Simulation summary

AlGa2N3 (Cmc21), +2.4% uniaxial strain along [010] by PET-OMat-S+D3(BJ) (machine-learned potential) => cell volume per atom 11.3 Å³/atom
AuCuSn2 (Pmma), +3% uniaxial strain along [010] by GGA-PBE => cell volume per atom 21.8 Å³/atom
monoclinic Ga5P2AsSb2 (Cm) by SevenNet-0 (machine-learned potential) (remark: without LO-TO splitting) => top zone-centre optical mode 316 cm-1
hexagonal Zr4Al3C6 (P63/mmc), +3% [0001] uniaxial strain, lateral dimensions fixed by GGA-PBEsol => computed band gap 0.00 eV
triclinic Cu2ZnSnS3Se (P1), under uniaxial strain of +3.6% in the [010] direction by PBE0 => computed band gap 1.82 eV
rhombohedral Y3AlN4 (R-3m) by WC => cell volume per atom 12.9 Å³/atom
orthorhombic Hf2ZrTiO8 (C222) by GGA-PBEsol => electron effective mass 0.86 m0
trigonal SnSi2C3 (P3m1), -2% biaxial strain parallel to (0001) by GGA-PBE => cell volume per atom 12.3 Å³/atom
TiMoN2F4 (Amm2) by r2SCANh => computed lowest direct bandgap 2.575 eV
rhombohedral In3AlP2Sb2 (R3m) by SevenNet-l3i5+D3(BJ) (machine-learned potential) => cell volume per atom 28.4 Å³/atom
monoclinic Ta3VO10 (Pm), -3% biaxial strain parallel to (001) by GGA-PBEsol => hole effective mass (harmonic mean over directions) 2.219 m0, E(ε) − E(0) 30.77 meV atom⁻¹, average in-plane stress (σxx + σyy)/2 (tensile > 0) -11.73 GPa
LaY3O6 (R3), -1.5% biaxial strain in the (0001) plane, other dimensions held by HSE06@PBE => computed lowest direct bandgap 6.489 eV
monoclinic WTi3Si4 (Pm), at 5 GPa by GGA-PBE => lattice parameter a 4.920 Å, unit-cell edge length b 3.656 Å, c lattice constant 6.334 Å, density 6.412 g/cm3, mean nearest-neighbour distance 2.454 Å, d_min(Ti–first shell) 2.511 Å
monoclinic ScInN2 (C2/m), under uniaxial strain of +1.2% in the [001] direction by PET-MAD-S 1.6 (machine-learned potential) => E(ε) − E(0) 1.510 meV atom⁻¹, axial stress under uniaxial loading (tensile positive) 3.359 GPa
CsCl-type VMn by GGA-PBEsol => heat of formation -0.32 eV per atom
SiGe (P-3m1) by GFN1-xTB (tight binding) (remark: doubtful: the gap is so narrow that the bands may be crossed or inverted) => computed lowest direct bandgap 0.319 eV